crystal	symmetry	method	V/N [Å^3/atom]
AlInP2	Pmn21	r2SCAN	22.9
Ni3InPbS2	R-3m	r2SCAN	16.8